Relaxed structures from a DFT study of S on Zn's site at the Zn core of the 30° Shockley partial in ZnS (F-43m)

They can include metastable forms and reference structures, such as a clean host or a free molecule. Learned potentials proposed many of the starting structures, and made any amorphous part.

The defect in the dipole's cell (S289Zn287, charge -1, net moment 1 μB), relaxed in r2SCAN:
576
Lattice="20.4859 -18.6917 0.9476 19.2474 18.6917 -1.1336 0 0 15.2456" pbc="T T T"
S 23.706 8.969 -0.452
Zn 12.668 9.689 -0.452
Zn 25.903 9.751 -0.541
S 25.893 12.07 -0.496
S 21.544 5.844 -0.368
Zn 17.105 6.584 -0.359
Zn 23.731 6.643 -0.433
S 17.096 8.923 -0.395
Zn 19.297 9.714 -0.396
S 12.694 12.034 -0.449
S 19.314 12.05 -0.379
Zn 14.905 12.811 -0.385
Zn 21.515 12.848 -0.41
Zn 21.613 3.515 -0.28
S 21.559 15.18 -0.345
Zn 17.175 15.942 -0.306
S 17.442 -0.403 -0.052
S 24.025 -0.348 -0.074
Zn 13.028 0.353 -0.052
Zn 19.608 0.393 -0.08
S 22.06 -3.471 0.128
Zn 17.575 -2.731 0.116
S 15.399 -3.525 0.197
Zn 24.283 -2.683 0.193
S 26.538 -6.571 0.258
Zn 15.452 -5.849 0.265
Zn 28.753 -5.776 0.335
S 28.8 -3.421 0.258
S 11.007 -0.566 0.327
S 13.277 -6.668 0.388
Zn 11.04 -2.818 0.429
Zn 31.075 -2.618 0.522
Zn 8.854 -5.87 0.551
S 8.838 -3.56 0.633
S 35.45 -3.544 0.626
Zn 4.517 -2.711 0.738
S 31.266 -0.353 0.657
S 37.81 -0.412 0.748
Zn 9.02 0.382 0.848
Zn 35.623 0.37 0.792
S 4.606 -0.374 0.852
Zn 2.434 0.415 0.908
S 35.759 2.706 0.963
Zn 4.824 3.528 1.079
Zn 31.317 3.491 1.091
S 9.301 2.704 1.17
S 31.436 5.839 1.162
Zn 7.111 6.619 1.236
S 29.199 2.684 1.271
Zn 27.027 6.676 1.338
Zn 11.563 3.383 1.434
S 11.555 5.758 1.408
S 27.006 8.992 1.356
Zn 24.811 12.861 1.423
S 24.836 5.882 1.472
Zn 13.763 6.55 1.497
Zn 20.428 6.61 1.538
S 13.774 8.901 1.46
S 20.407 8.944 1.507
Zn 15.98 9.689 1.507
Zn 22.603 9.741 1.46
S 16.008 12.03 1.52
S 22.609 12.07 1.488
Zn 18.213 12.822 1.53
S 16.11 2.702 1.607
S 22.716 2.736 1.638
Zn 18.3 3.488 1.638
Zn 24.885 3.552 1.566
S 18.233 5.823 1.552
S 18.269 15.159 1.593
Zn 20.474 15.964 1.571
S 20.705 -0.397 1.838
S 26.72 -0.301 1.813
Zn 16.328 0.372 1.842
Zn 22.873 0.41 1.81
S 14.178 -0.425 1.891
S 23.088 -15.941 2.014
Zn 18.7 -15.178 2.047
S 18.695 -3.51 2.027
Zn 20.886 -2.727 2.006
S 18.769 -12.843 2.123
S 25.374 -12.823 2.11
Zn 20.968 -12.048 2.097
S 20.996 -9.711 2.126
Zn 23.2 -8.925 2.131
S 23.207 -6.586 2.11
Zn 18.753 -5.839 2.106
S 25.466 -3.46 2.104
Zn 14.277 -2.746 2.1
Zn 14.379 -12.086 2.204
S 27.622 -9.725 2.195
Zn 16.58 -8.957 2.173
S 16.563 -6.63 2.166
Zn 25.416 -5.792 2.159
S 14.393 -9.76 2.255
Zn 29.841 -8.971 2.288
S 29.853 -6.619 2.255
Zn 12.167 -5.91 2.304
S 12.137 -3.612 2.315
Zn 27.805 -2.738 2.25
Zn 9.971 -8.962 2.387
S 9.956 -6.648 2.442
Zn 32.071 -5.858 2.396
S 32.117 -3.523 2.449
S 28.709 -0.485 2.377
Zn 34.338 -2.749 2.531
S 5.589 -3.505 2.631
Zn 7.8 -2.714 2.56
Zn 32.283 0.353 2.596
S 7.859 -0.386 2.709
S 34.503 -0.418 2.673
Zn 38.89 0.393 2.665
S 1.34 -0.389 2.807
Zn 5.709 0.415 2.766
Zn 34.648 3.486 2.869
S 5.927 2.75 2.985
S 32.471 2.688 2.953
Zn 8.177 3.481 3.065
Zn 28.192 3.566 3.113
S 8.213 5.83 3.149
Zn 30.332 6.624 3.069
S 28.126 5.892 3.22
Zn 10.445 6.556 3.297
S 10.456 8.913 3.262
Zn 25.901 9.747 3.275
S 25.892 12.066 3.319
S 12.751 2.664 3.385
S 14.902 5.798 3.415
S 21.54 5.84 3.448
Zn 23.727 6.644 3.379
S 17.095 8.921 3.415
S 23.703 8.969 3.362
Zn 12.667 9.687 3.358
Zn 19.296 9.713 3.413
S 12.693 12.033 3.359
S 19.314 12.048 3.431
Zn 14.905 12.811 3.424
Zn 21.515 12.847 3.4
S 25.982 2.803 3.486
Zn 14.952 3.455 3.488
Zn 21.607 3.509 3.54
Zn 17.104 6.582 3.45
S 21.56 15.179 3.466
Zn 17.174 15.943 3.502
S 19.426 2.716 3.559
Zn 19.605 0.387 3.737
S 17.438 -0.409 3.762
S 23.841 -0.411 3.799
Zn 13.03 0.35 3.76
Zn 25.922 0.509 3.837
S 19.787 -15.963 3.947
Zn 21.991 -15.165 3.924
S 22.008 -3.507 3.924
Zn 17.569 -2.737 3.925
Zn 24.219 -2.733 3.935
S 22.062 -12.829 3.999
Zn 17.663 -12.072 4.034
Zn 24.272 -12.051 4.016
S 24.3 -9.711 4.04
Zn 19.878 -8.949 4.032
S 19.864 -6.617 4.013
Zn 22.063 -5.838 4.003
S 15.394 -3.533 4.008
S 15.473 -12.873 4.096
S 17.682 -9.739 4.073
Zn 26.514 -8.95 4.096
S 26.528 -6.609 4.073
Zn 15.446 -5.857 4.075
S 11.005 -0.569 4.124
Zn 13.282 -8.995 4.168
S 13.271 -6.681 4.198
Zn 28.76 -5.9 4.187
S 28.82 -3.573 4.197
Zn 11.04 -2.821 4.24
S 11.077 -9.745 4.274
Zn 8.852 -5.873 4.362
S 8.838 -3.562 4.445
S 35.448 -3.542 4.434
Zn 31.036 -2.763 4.377
Zn 4.517 -2.712 4.55
Zn 29.117 0.464 4.492
S 31.249 -0.428 4.602
S 37.785 -0.409 4.559
Zn 35.593 0.372 4.585
S 4.605 -0.375 4.664
Zn 2.434 0.414 4.719
Zn 9.023 0.38 4.661
S 35.743 2.705 4.77
Zn 4.825 3.526 4.891
Zn 31.408 3.508 4.856
S 9.302 2.703 4.982
S 29.225 2.732 5.047
S 31.426 5.835 4.965
Zn 7.11 6.612 5.051
Zn 27.029 6.65 5.131
Zn 11.564 3.381 5.246
S 11.555 5.757 5.222
S 27.008 8.97 5.166
Zn 24.81 12.86 5.235
S 24.831 5.885 5.29
Zn 13.762 6.549 5.308
Zn 20.424 6.611 5.349
S 13.774 8.9 5.271
S 20.404 8.944 5.318
Zn 15.979 9.688 5.317
Zn 22.6 9.741 5.273
S 16.009 12.03 5.328
S 22.608 12.07 5.299
Zn 18.214 12.823 5.339
S 16.107 2.699 5.419
Zn 24.873 3.569 5.368
S 18.23 5.821 5.364
S 18.27 15.16 5.4
Zn 20.475 15.966 5.38
S 22.709 2.735 5.465
Zn 18.296 3.486 5.451
S 27.254 -0.378 5.623
S 14.176 -0.428 5.703
S 20.668 -0.405 5.682
Zn 16.327 0.369 5.656
Zn 22.817 0.41 5.698
S 23.088 -15.942 5.825
S 18.684 -3.517 5.839
Zn 20.874 -2.734 5.815
Zn 18.69 -15.182 5.855
S 18.76 -12.848 5.933
S 25.372 -12.826 5.922
Zn 20.961 -12.056 5.908
S 20.986 -9.72 5.937
Zn 23.19 -8.939 5.943
S 23.185 -6.602 5.918
Zn 18.745 -5.847 5.916
S 25.341 -3.493 5.881
Zn 14.274 -2.75 5.912
Zn 27.545 -2.707 5.924
Zn 14.378 -12.09 6.007
S 27.622 -9.733 6.011
Zn 16.574 -8.964 5.982
S 16.555 -6.636 5.978
Zn 25.395 -5.834 5.957
S 14.385 -9.766 6.065
Zn 29.847 -9.003 6.119
S 29.875 -6.657 6.104
Zn 12.164 -5.916 6.113
S 12.134 -3.617 6.125
Zn 9.968 -8.972 6.19
Zn 32.089 -5.887 6.218
S 9.953 -6.657 6.251
S 32.142 -3.543 6.292
Zn 34.362 -2.763 6.349
S 5.59 -3.506 6.442
Zn 7.801 -2.715 6.371
S 7.86 -0.387 6.52
S 34.495 -0.421 6.497
Zn 32.329 0.411 6.5
Zn 38.885 0.395 6.467
S 1.335 -0.387 6.615
Zn 5.712 0.416 6.575
Zn 34.672 3.5 6.682
S 32.469 2.724 6.777
S 5.929 2.751 6.796
Zn 8.178 3.48 6.878
Zn 30.338 6.627 6.878
Zn 28.146 3.542 6.951
S 8.215 5.83 6.963
S 28.138 5.86 7.018
Zn 10.448 6.549 7.116
S 10.464 8.906 7.09
Zn 25.902 9.742 7.079
S 25.893 12.062 7.128
S 12.75 2.663 7.198
S 14.9 5.797 7.225
Zn 23.722 6.646 7.194
S 17.094 8.922 7.225
S 23.701 8.969 7.175
Zn 12.674 9.679 7.175
Zn 19.294 9.715 7.224
S 12.705 12.026 7.183
S 19.315 12.05 7.241
Zn 14.915 12.805 7.238
Zn 21.514 12.85 7.21
S 25.992 2.746 7.265
Zn 14.95 3.454 7.3
S 21.536 5.846 7.262
Zn 17.101 6.583 7.26
S 21.561 15.182 7.274
Zn 17.186 15.943 7.316
S 19.422 2.719 7.376
Zn 21.6 3.518 7.357
Zn 26.149 0.433 7.495
S 17.427 -0.409 7.584
S 23.997 -0.392 7.579
Zn 13.028 0.349 7.572
Zn 19.588 0.392 7.575
Zn 21.991 -15.163 7.733
S 22.001 -3.498 7.739
Zn 17.567 -2.738 7.74
S 19.785 -15.961 7.753
S 22.063 -12.826 7.809
Zn 17.667 -12.066 7.844
Zn 24.274 -12.045 7.827
Zn 19.878 -8.946 7.843
S 19.864 -6.613 7.825
Zn 22.062 -5.834 7.816
S 15.392 -3.533 7.821
Zn 24.199 -2.726 7.762
S 15.472 -12.863 7.907
S 17.681 -9.735 7.884
S 24.306 -9.703 7.851
Zn 26.52 -8.933 7.905
S 26.53 -6.582 7.877
Zn 15.444 -5.857 7.887
S 28.751 -3.435 7.879
S 11.004 -0.57 7.931
Zn 13.281 -8.994 7.979
S 13.268 -6.681 8.009
Zn 28.745 -5.806 7.956
S 11.074 -9.746 8.083
Zn 11.04 -2.821 8.051
Zn 8.852 -5.875 8.171
Zn 30.997 -2.768 8.172
S 8.838 -3.565 8.256
S 35.46 -3.546 8.251
Zn 4.519 -2.709 8.36
S 31.203 -0.407 8.421
S 37.792 -0.408 8.368
Zn 35.61 0.381 8.4
S 4.609 -0.373 8.473
Zn 2.439 0.418 8.523
Zn 9.024 0.38 8.472
S 35.75 2.712 8.581
Zn 4.827 3.532 8.701
Zn 31.458 3.575 8.7
S 9.302 2.703 8.795
S 31.439 5.881 8.784
Zn 29.262 0.61 8.89
S 29.243 2.858 8.917
Zn 7.113 6.625 8.861
Zn 27.033 6.644 8.934
S 11.557 5.754 9.038
S 27.011 8.963 8.969
Zn 24.81 12.863 9.042
Zn 11.564 3.38 9.06
S 24.842 5.862 9.086
Zn 13.765 6.545 9.121
S 13.779 8.896 9.086
S 20.402 8.95 9.13
Zn 15.984 9.685 9.13
Zn 22.596 9.75 9.08
S 16.016 12.026 9.142
S 22.607 12.077 9.109
S 16.103 2.701 9.232
Zn 24.893 3.54 9.162
S 18.225 5.826 9.175
Zn 20.417 6.618 9.161
Zn 18.219 12.822 9.152
S 18.279 15.158 9.211
Zn 20.483 15.967 9.191
S 22.725 2.73 9.264
Zn 18.29 3.492 9.264
S 27.322 -0.377 9.441
S 14.171 -0.427 9.518
S 20.728 -0.392 9.48
Zn 16.319 0.372 9.475
Zn 22.9 0.406 9.47
S 23.091 -15.938 9.633
Zn 20.879 -2.723 9.636
Zn 18.701 -15.175 9.665
S 18.764 -12.842 9.743
S 25.376 -12.819 9.733
Zn 20.966 -12.049 9.719
S 20.991 -9.713 9.748
S 23.192 -6.59 9.729
Zn 18.752 -5.837 9.73
S 18.692 -3.507 9.654
S 25.361 -3.471 9.691
Zn 14.276 -2.748 9.726
Zn 14.399 -12.065 9.824
S 27.623 -9.716 9.821
Zn 16.583 -8.952 9.795
Zn 23.196 -8.93 9.754
S 16.561 -6.626 9.79
Zn 25.399 -5.818 9.771
Zn 27.582 -2.73 9.75
S 14.392 -9.747 9.878
Zn 29.841 -8.96 9.919
S 29.855 -6.599 9.883
Zn 12.164 -5.912 9.925
S 12.135 -3.613 9.938
Zn 9.969 -8.969 10.001
Zn 32.083 -5.871 10.026
S 9.954 -6.655 10.062
S 32.124 -3.521 10.082
Zn 34.358 -2.763 10.156
Zn 7.8 -2.715 10.182
S 5.589 -3.504 10.252
S 7.86 -0.386 10.331
S 34.505 -0.418 10.299
Zn 32.356 0.425 10.347
Zn 38.909 0.401 10.269
S 1.352 -0.386 10.421
Zn 5.712 0.418 10.387
Zn 34.691 3.514 10.501
S 32.485 2.74 10.596
S 5.929 2.753 10.607
Zn 8.178 3.486 10.688
Zn 30.347 6.653 10.712
S 8.215 5.837 10.772
S 28.139 5.91 10.843
Zn 28.14 3.608 10.864
Zn 10.445 6.564 10.922
S 10.457 8.924 10.888
Zn 25.904 9.747 10.882
S 25.894 12.066 10.934
S 12.75 2.664 11.011
S 14.902 5.799 11.04
Zn 23.721 6.654 10.982
S 17.096 8.924 11.041
S 23.702 8.976 10.975
Zn 12.672 9.685 10.982
Zn 19.296 9.717 11.039
S 12.701 12.03 10.983
Zn 14.914 12.805 11.046
Zn 21.515 12.851 11.025
S 26.003 2.758 11.072
Zn 14.95 3.457 11.114
S 21.538 5.847 11.063
Zn 17.102 6.585 11.076
S 19.315 12.051 11.056
S 21.561 15.183 11.09
Zn 17.189 15.942 11.122
S 19.424 2.721 11.179
Zn 21.602 3.518 11.153
Zn 26.192 0.452 11.335
S 17.445 -0.403 11.388
S 24.039 -0.38 11.381
Zn 13.024 0.351 11.386
Zn 19.611 0.393 11.366
Zn 21.998 -15.157 11.543
S 19.793 -15.955 11.562
S 22.068 -12.82 11.62
Zn 24.279 -12.037 11.638
S 19.874 -6.604 11.637
Zn 22.073 -5.823 11.631
S 15.401 -3.525 11.634
S 22.02 -3.487 11.553
Zn 17.578 -2.731 11.557
Zn 24.221 -2.715 11.588
S 15.482 -12.851 11.72
Zn 17.678 -12.057 11.659
S 17.69 -9.726 11.695
S 24.309 -9.695 11.663
Zn 19.887 -8.937 11.656
Zn 26.522 -8.92 11.718
S 26.533 -6.568 11.69
Zn 15.451 -5.849 11.7
S 28.758 -3.417 11.701
Zn 13.289 -8.981 11.795
S 13.274 -6.669 11.822
Zn 28.749 -5.79 11.773
S 11.004 -0.568 11.762
S 11.08 -9.725 11.898
Zn 11.039 -2.819 11.863
Zn 8.853 -5.872 11.983
S 35.464 -3.549 12.049
Zn 31.013 -2.743 11.991
S 8.837 -3.562 12.067
Zn 4.518 -2.709 12.172
S 31.223 -0.392 12.229
S 37.828 -0.411 12.163
Zn 35.66 0.393 12.188
S 4.609 -0.372 12.285
Zn 2.438 0.418 12.34
Zn 9.02 0.383 12.283
S 35.764 2.721 12.392
Zn 4.827 3.533 12.513
Zn 31.474 3.583 12.543
S 9.3 2.706 12.605
S 31.449 5.894 12.602
Zn 7.113 6.628 12.672
S 29.258 2.891 12.768
S 11.555 5.76 12.844
Zn 27.025 6.681 12.76
S 27.009 8.996 12.781
Zn 29.339 0.644 12.902
Zn 11.562 3.385 12.869
Zn 24.868 3.593 12.945
S 24.832 5.905 12.881
Zn 13.763 6.551 12.933
S 13.776 8.901 12.896
S 20.407 8.947 12.941
Zn 15.981 9.689 12.943
Zn 22.604 9.742 12.894
S 22.61 12.071 12.921
Zn 24.812 12.861 12.854
S 16.109 2.703 13.042
S 18.232 5.826 12.987
Zn 20.427 6.614 12.972
S 16.01 12.03 12.955
Zn 18.214 12.824 12.966
S 18.271 15.161 13.026
Zn 20.476 15.967 13.005
S 22.719 2.739 13.059
Zn 18.298 3.491 13.073
S 14.177 -0.423 13.327
S 20.729 -0.39 13.279
S 27.349 -0.343 13.268
Zn 16.328 0.375 13.278
Zn 22.897 0.414 13.261
S 23.09 -15.937 13.446
Zn 18.711 -15.169 13.477
S 25.376 -12.818 13.544
Zn 20.973 -12.043 13.531
S 23.201 -6.58 13.543
Zn 18.761 -5.831 13.544
S 18.71 -3.501 13.467
S 25.377 -3.456 13.514
Zn 14.277 -2.744 13.536
Zn 20.905 -2.719 13.459
S 18.773 -12.836 13.556
Zn 14.407 -12.058 13.643
S 20.998 -9.706 13.56
S 27.623 -9.714 13.63
Zn 16.591 -8.945 13.608
Zn 23.201 -8.921 13.567
S 16.57 -6.619 13.602
Zn 25.409 -5.803 13.592
Zn 27.593 -2.705 13.6
S 14.401 -9.739 13.69
Zn 29.84 -8.957 13.727
S 29.857 -6.6 13.69
Zn 12.168 -5.907 13.739
S 12.137 -3.609 13.749
Zn 9.973 -8.957 13.821
Zn 32.084 -5.866 13.832
S 9.957 -6.644 13.875
S 32.143 -3.533 13.875
Zn 34.364 -2.762 13.958
Zn 7.8 -2.714 13.994
S 5.59 -3.505 14.064
S 7.859 -0.386 14.144
S 34.61 -0.433 14.073
Zn 38.896 0.397 14.094
S 1.345 -0.386 14.237
Zn 5.709 0.417 14.2
Zn 32.475 0.399 14.175
Zn 34.685 3.515 14.319
S 32.507 2.737 14.41
S 5.928 2.752 14.419
Zn 8.177 3.484 14.499
Zn 30.35 6.656 14.538
S 8.214 5.834 14.582
S 28.134 5.957 14.653
Zn 10.445 6.561 14.731
S 10.457 8.919 14.694
S 12.751 2.666 14.82
S 25.977 2.898 14.849
Zn 28.186 3.656 14.766
S 14.903 5.8 14.85
Zn 14.952 3.457 14.924
Zn 26.163 0.637 15.03
S 19.43 2.721 14.989
S 19.791 -15.958 15.377
Zn 21.995 -15.16 15.357
S 22.068 -12.822 15.432
S 19.885 -6.597 15.449
Zn 22.085 -5.808 15.447
S 15.491 -12.849 15.533
Zn 17.681 -12.054 15.472
Zn 24.278 -12.039 15.45
S 17.695 -9.723 15.507
S 24.31 -9.696 15.474
Zn 19.892 -8.931 15.468
Zn 26.523 -8.919 15.53
Zn 13.293 -8.981 15.609
S 11.085 -9.718 15.711
